Calculated properties

PBEsol gives H at the Σ13 (31-40)[0001] symmetric tilt grain boundary in hcp Ru (one solute atom per 0.83 nm²) (remark: only its sign in r2SCAN was checked against measurements) a Rice-Wang change in the work of separation per solute atom (negative if embrittling) (solute left where the cleavage finds it) of -0.56 eV.
PBEsol gives Bi impurity at the Σ5 (310)[001] symmetric tilt grain boundary in face-centered cubic Cu (areal solute density 1/0.81 nm⁻²) (remark: only its sign in r2SCAN was checked against measurements) a Rice-Wang change in the work of separation per solute atom (negative if embrittling) (solute at its most stable site on either fracture surface) of -1.47 eV.
RPBE predicts that H at the coincidence interface of Ir(111) with N-terminated TiN(111) (one solute atom per 1.02 nm², matched at 16:13 surface cells, rotated by 13.9°, TiN strained by 0.8% and 0.8%) (remark: the same calculation in r2SCAN missed its lab check; an idealized interface, with no sites tried inside the TiN) has a Rice-Wang change in the work of separation per solute atom (negative if embrittling) (solute on the TiN fracture surface) of -1.14 eV.
PBEsol predicts that N at the coincidence interface between Cu(111) and bcc Ta(110) (solute coverage 1 atom per 0.78 nm², 14:10 coincidence cell, 10.2° rotation, Ta strained 3.1% and -2.7%) (remark: the same calculation in r2SCAN missed its lab check; an idealized interface, with no sites tried inside the Ta; the conductor would break within itself first) has a Rice-Wang change in the work of separation per solute atom (negative if embrittling) (solute on the Ta fracture surface) of -0.64 eV.
r2SCAN predicts that P substituting for Co at the coincidence interface of Si-terminated CoSi2(111) with Ta-terminated WC-type TaN(0001) (0.86 nm² of interface per solute atom, surface cell ratio 7:12, relative rotation 10.9°, residual TaN strain -2.2% / -2.2%) (remark: this method missed its lab check; an idealized interface, with no sites tried inside the TaN; the conductor would break within itself first) has a Rice-Wang change in the work of separation per solute atom (negative if embrittling) (solute on the CoSi2 fracture surface) of -1.45 eV and a change in the work of separation per area (solute on the CoSi2 fracture surface) of -0.27 J/m².
PBEsol predicts that Al-site P at the commensurate Al3Sc(111)/TiN(111) heterointerface, N-terminated on the TiN side (0.87 nm² of interface per solute atom, surface cell ratio 1:4, relative rotation 0°, residual TiN strain -3.4% / -3.4%) (remark: the same calculation in r2SCAN missed its lab check; an idealized interface, with no sites tried inside the TiN; the conductor would break within itself first) has a Rice-Wang change in the work of separation per solute atom (negative if embrittling) (solute on the Al3Sc fracture surface) of -0.84 eV.
r2SCAN predicts that W at the coincidence-site interface joining Ru(0001) to TiN(001) (1.01 nm² of interface per solute atom, surface cell ratio 16:11, relative rotation 4.3°, residual TiN strain 3.1% / -0.2%) (remark: this method missed its lab check; an idealized interface, with no sites tried inside the TiN) has a Rice-Wang change in the work of separation per solute atom (negative if embrittling) (solute on the TiN fracture surface) of 5.64 eV and a change in the work of separation per area (solute on the TiN fracture surface) of 0.89 J/m².
RPBE gives interstitial H at the Σ9 (221)[1-10] symmetric tilt grain boundary in CsCl-type RuAl (areal solute density 1/0.80 nm⁻²) (remark: not checked against measurements) a Rice-Wang change in the work of separation per solute atom (negative if embrittling) (solute at its most stable site on either fracture surface) of -0.66 eV.